Computed values

PH(a) → H(a) + P(a) dissociation step on the Al-terminated (001) facet of θ-CuAl2; RPBE//rev-vdW-DF2; reaction barrier measured from the adsorbed reactant: 0.34 eV
Hf_Mo with an adjacent Se vacancy in freestanding single-layer 2H-MoSe2; r²SCAN+rVV10 + SOC (remark: such values missed their lab check); (1-/2-) defect level above the top of the valence band: 1.32 eV; (1-/2-) defect level below the bottom of the conduction band: 0.15 eV; charge-state transition energy E(-1/-2) on the absolute vacuum scale: -4.16 eV
Al on Zr's site in a stack of monoclinic ZrO2(010) between TiN(001) electrodes with 5.5 more O per nm², in monoclinic ZrO2, 5.9 Å from the outermost electrode layer at interface 1, site with 7 O nearest neighbours, areal density 9.2×10¹³ cm⁻²; r²SCAN (remark: one site in one model); formal charge state of the defect at the electrode's E_F: -1 e; electrons donated by the defect to the electrode (Bader): -0.37; net Bader charge of the Al atom: 2.60 e; minimum bond length at the Al atom (Al–O bond): 1.89 Å
H on S's site in free-standing monolayer 1T-PtS2; r²SCAN+rVV10; favoured charge state q for E_F in the middle of the gap: 0.00 e
alpha-germanium, defect pair of a Ge vacancy and substitutional C (v_Ge–C_Ge), net magnetization 2 μB (q = -2), 1 μB (q = -3); DD-r²SCAN (remark: the spin is unsure; less sure for a partly filled level; depends on the cell's size; from an extrapolated curve; such barriers missed their lab check, and real ones can be far lower); classical electron trapping barrier from configuration-coordinate potential energy curves, defect charge -2 before capture: 0.01 eV
amorphous InGaZnO4 cooled from the melt at 270 K/ps, O atom (bonded to 2 In and 1 Ga; 2.52 Å from the defect) at an O vacancy holding one H (charge +1; as H on metal; the missing O was bonded to 2 In and 2 Ga; nearest metals Ga at 1.8 Å, In at 2.1 Å, Ga at 2.3 Å, In at 2.5 Å and In at 3.6 Å); r²SCAN (remark: not checked against measurements; a learned potential made the glass; without the cell's charged background, about 0.2 eV higher per unit of positive charge; with the core hole its sign may differ); O 1s XPS binding energy shift (initial-state approximation) referenced to the mean of all O sites in the defect-free film: -0.20 eV; O 1s binding energy shift in the initial-state approximation, relative to the same atom without the defect: 0.15 eV
gas-phase abstraction Ni(tmeda)Cl2 + OH → Ni(CH3N(CH3)CH2CHN(CH3)CH3)Cl2 + H2O, tmeda: tetramethylethylenediamine; ωB97M-V//ωB97X-D3(BJ) (remark: this method missed its lab check on activation energies; spin-contaminated); enthalpy of activation at 298 K (doublet pathway, from separated reactants): 42.8 kJ mol⁻¹
aqueous cleavage of the Si-P bond of SiH2(OH)-PH2 (a cluster model of phosphorus-doped silicon) by HF, 3 additional explicit water molecules, 1 M etchant, associative mechanism; LC-ωPBE-D3(BJ)/SMD//B3LYP-D4 (remark: this method missed its lab check); ΔG‡ at 25 °C (maximum rise in G from the reactants or any prior minimum): 54.2 kJ mol⁻¹; decadic logarithm of the Eyring–Polanyi rate per bond in s⁻¹ at 25 °C with etchant at 1 mol dm⁻³: 3.3
wurtzite Al0.67Sc0.33N with La on 16.7% of the cation sites, (0001) film at +1% biaxial strain, one quasi-random Al24Sc16La8N48 cell, uniform polarization reversal through the layered hexagonal structure; r²SCAN (remark: not checked against measurements); ΔE_sw (switching barrier): 219.6 meV per formula unit; relative energy of the reversed state (initial state = 0, dopants not redistributed): 5.4 meV per formula unit; switched charge density along c divided by two (P_s): 89.8 μC/cm2
model native oxide of W: a-WO3, 4.1 OH nm⁻², reaction O-H* + RuCpEt(CO)2 → O-Ru(C5H5)(CO)2* + C2H6 (RuCpEt(CO)2 = dicarbonyl(cyclopentadienyl)(ethyl)ruthenium), A = 1.46 nm² per cell; r²SCAN+rVV10 (remark: this method missed its lab check on barriers; a lower path may exist; one patch of a glass that a learned potential made); activation barrier from the adsorbed state: 0.77 eV; energy of the transition state with respect to the separated reactants: -0.05 eV
near-interface oxygen vacancy in a-Al2O3/a-InGa3Zn2O8, 5.1 Å into the amorphous Al2O3 from interface 2, total charge +2, reaction: H in the O vacancy + H on a nearby anion → the vacancy + H2; HSE (remark: one path at one site in one model; the H2 is bound to the site; the reactants have a lower arrangement; not checked against measurements); E_a (forward): 0.74 eV; E_FS − E_IS: 0.68 eV
bare W(110), ordered monolayer of the phosphonic acid C10H6F17O3P (R-PO(OH)2 → RPO3* + H2, R = 1H,1H,2H,2H-perfluorodecyl); rev-vdW-DF2 (remark: not checked against measurements; a small difference, which magnifies errors); incremental reaction energy per added molecule (2.36 → 2.83 nm⁻², negative if exothermic): -4.0 eV; incremental reaction energy per added molecule (2.83 → 3.54 nm⁻², negative if exothermic): -4.1 eV
Ca-doped m-HfO2 (P21/c), 3.12 cat% Ca, with 1.56% compensating O vacancies, in-plane cell vectors of the polar phase's (111) plane scaled by +1% biaxial strain, own orientation of lowest energy, one special quasi-random Hf31CaO63 cell; LDA (remark: not checked against measurements); min(a_pc, b_pc, c_pc): 4.874 Å; middle pseudocubic lattice parameter: 5.026 Å; longest pseudocubic lattice parameter: 5.245 Å
aqueous cleavage of the Si-Si bond of SiH2(OH)-SiH2PH2 (a cluster model of phosphorus-doped silicon) by water, microsolvated by 3 additional waters, in pure water, associative channel, not the lowest located; r²SCAN-D4/SMD//B3LYP-D4 (remark: this method missed its lab check); ΔG‡ at 25 °C (maximum rise in G from the reactants or any prior minimum): 97.4 kJ mol⁻¹
polar o-phase (Pca21) ZrO2 (111) film with 5 layers of metal ions and vacuum on both sides, polar axis [001], (1×2) surface cell of 92 Å² with 1 × (F⁻ adsorbed on the P+ surface, F substituted for O on the P− surface); r²SCAN+rVV10 (remark: not checked against measurements); film-center polar displacement along the bulk polar direction divided by the bulk polar displacement: 88 %; magnitude of the lateral cation–anion polar displacement at the film's mid-thickness: 0.225 Å; mid-slab polar offset of cations from anions in the direction of the positive surface: 0.124 Å
amorphous 5:1:6 indium-gallium-zinc oxide, O atom (neighbours Zn at 2.02 Å (which has 4 O), In at 2.08 Å (5 O), In at 2.33 Å (4 O), In at 2.36 Å (6 O); 4.62 Å from the defect) at an O vacancy holding one H (charge 0; as H on metal; the missing O was bonded to 3 In and 1 Zn; nearest metals Zn at 1.9 Å, In at 2.5 Å, Zn at 2.6 Å, In at 2.6 Å and In at 2.8 Å); LAK on r²SCAN geometries (remark: a learned potential made the glass; the structure isn't a minimum in HSE06; it may ionize in a larger cell; this form is never the stable one in HSE06); local s spin magnetization inside the PAW sphere: 0.009 electrons; p component of the local spin magnetization in the PAW sphere: 0.040 electrons
interstitial F in amorphous In2O3, mean over sites, Fermi level at the conduction band minimum, against ½F2; HISS (remark: a learned potential made the glass; not checked against measurements); energy of formation for charge state -1: -3.45 eV
second transition state in the aqueous cleavage of the Si-Si bond of Si(OSiH3)(SiH3)(OH)-SiH3 (a cluster model of silicon with oxygen) by F⁻, 3 further explicit waters, etchant at 1 mol/L, associative path; at this point: Si-Si breaks and H transfer; ωB97M-V/SMD//B3LYP-D4; Si(central)–Si(leaving) Wiberg index: 0.18; intrinsic atomic orbital partial charge on the central silicon atom: 1.50 e; charge of the departing Si atom in the intrinsic atomic orbital basis: -0.26 e
CHC* → CH* + C* on Ir(211); optB88-vdW//rev-vdW-DF2 (remark: not checked against measurements); energy change of the surface reaction, each species adsorbed on its own: 0.19 eV
gaseous BHEt, name: ethylhydridoboron; ωB97M-V//ωB97X-D3(BJ); adiabatic ionisation potential (AIP): 6.72 eV
the gas-phase dissociative electron attachment e⁻ + W(OH)3 → W(OH)2 + OH⁻; PBE0-D3(BJ)//ωB97X-D3(BJ) (remark: not checked against measurements; a ground state's spin is unsure); thermochemical threshold at 0 K: 2.83 eV
amorphous In-Ga-Zn oxide (In:Ga:Zn = 2:1:2), O atom (neighbours Zn at 1.90 Å (which has 5 O), Zn at 1.92 Å (4 O), In at 2.06 Å (5 O)), defect-free, quenched sample 4, 1 eV broadening, energy scale calibrated to ZnO's measured peak; LAK with a full core hole on r²SCAN geometries (remark: such values missed their lab check; a learned potential made the glass); rising-edge energy at 0.25 Mb in the O K-edge absorption spectrum: 531.43 eV; O K-edge XAS intensity-weighted average energy (IWAE, 528–548 eV): 538.24 eV; oxygen K-edge absorption peak energy (1st of 3 peaks): 534.1 eV; energy of the 2nd of 3 peaks in the O K-edge XANES: 537.1 eV; energy of the 3rd of 3 absorption maxima at the oxygen K edge: 542.3 eV
reaction [As(OH)3] + C2H2O4 ⇌ [As(C2O4)(OH)] + 2 H2O in aqueous solution, ligand, in any protonation state: oxalate; LC-ωPBE-D3(BJ)/SMD//B3LYP-D4 with no outer waters (remark: not checked against measurements, and ωB97M-V/SMD's mean absolute error on binding constants is 8.1 log units); log K at 25 °C: 0.1
the gas-phase ligand exchange MoH2Cp2 + Al(CH3)3 → MoH(CH3)Cp2 + AlH(CH3)2; ωB97X-D3(BJ); first reactant's reacting Mo–H bond length: 1.67 Å; Mo-H Mayer BO (reacting bond, reactant 1): 0.84; q(Mo) (Hirshfeld, reactant 1): 0.35 e; second reactant's reacting Al–C bond length: 1.96 Å; Al-C Mayer BO (reacting bond, reactant 2): 1.05; net atomic charge of Al in the second reactant from Hirshfeld analysis: 0.59 e
amorphous 1:1:2 indium-gallium-zinc oxide, O atom (of a hydroxyl; neighbours Zn at 1.89 Å (which has 4 O), Zn at 1.94 Å (4 O), In at 2.29 Å (6 O); H at 1.002 Å; 1.0 Å from the defect) at interstitial H (charge -1; as a hydroxyl; nearest metals Zn at 2.6 Å, Zn at 2.6 Å, Ga at 2.6 Å, Ga at 2.6 Å and In at 2.9 Å); LAK ΔSCF on r²SCAN geometries (remark: a learned potential made the glass; metals trap two of the electrons, and in HSE06 such forms are almost never as stable as charge +1; includes a lasting rearrangement of the glass; without the cell's charged background, about 0.2 eV higher per unit of positive charge); O 1s XPS binding energy shift vs. the mean over O atoms in the defect-free film: 1.25 eV
α-quartz SiO2 [P3221], interstitial N, net spin 0 μB at charge +1 and 1 μB at charge 0; DD-r²SCAN + one-dimensional multiphonon theory with HSE06 coupling (remark: a lower electronic state was found; depends on where the coupling is taken; such values missed their lab check badly, and real capture can be far faster); direct MPE hole capture cross section at 300 K (initial charge 0): 4.4e-20 cm²
a 4-layer stack of WS2 in AbA BaB AcA CaC stacking, sites lettered from the bottom, anions in capitals; rev-vdW-DF2 (remark: not checked against measurements); lattice constant a (taken from the isolated layer and kept fixed): 3.170 Å; layer-layer binding energy per vdW interface: 22.73 meV/Å^2; potential step (top vacuum minus bottom vacuum): -61.3 mV; P_2D (out of plane, positive upward): -0.543 pC/m
the reactant complex of the gas-phase insertion TaCl5 + SiCl2 → Ta(SiCl3)Cl4, singlet; r²SCAN-D4//ωB97X-D3(BJ) (remark: not checked against measurements); H − H(separated reactants) at 298 K: -49.8 kJ mol⁻¹
amorphous Al2O3 on amorphous InGaZn4O7, Zn atom (bonded to 3 O at 1.86 to 1.93 Å; 3.3 Å from the defect's centre; 1.6 Å into the amorphous InGaZn4O7 from the interface) at an O vacancy with 2 N in place of 2 O beside it (charge 0; 1.3 Å into the amorphous Al2O3 from the interface) in a stack; HSE06 ΔSCF (remark: atoms' shifts narrowly missed their lab check; one small model of the interface; includes a wider rearrangement of the stack; atoms move off their sites); Zn 2p BE shift (reference: mean peak position inside the amorphous InGaZn4O7, defect absent): 0.60 eV
gaseous Zn(dmae)2, name: bis(2-dimethylaminoethoxo)zinc; r²SCAN-D4//ωB97X-D3(BJ) (remark: not checked against measurements; the ion is at best metastable; a dipole-bound anion wouldn't show in this basis); adiabatic electron affinity EA_ad: -0.34 eV
TaP [I41md], free-standing 2.28 nm thick (001) film, 16 atomic layers, unlike faces with the top one Ta-terminated, 300 K, current along the more conductive in-plane <100> axis, by projection on atomic spheres; r²SCAN (remark: magnetic here, unlike the bulk, perhaps spuriously; functionals differ widely on its moments); fraction of the ballistic conductance carried by layer 13 from the top (Ta): 8.2 %; fraction of the ballistic conductance carried by layer 14 from the top (P): 1.6 %; fraction of the ballistic conductance carried by layer 15 from the top (Ta): 11.5 %; fraction of the ballistic conductance carried by layer 16 from the top (P): 7.2 %
bare (110) surface of rutile SnO2, reaction Sn(Me2amd)* + H(Me2amd)(g) → Sn(Me2amd)2* + H* (on O) (Me2amd = N,N'-dimethylacetamidinate) at a top Sn atom (originally bonded to 5 O), surface area of 1.29 nm² per cell; HSE06-D3(BJ)//r²SCAN+rVV10 (remark: not checked against measurements; a state may be metastable; sensitive to the slab's thickness); reaction energy of the ligand's uptake: -0.48 eV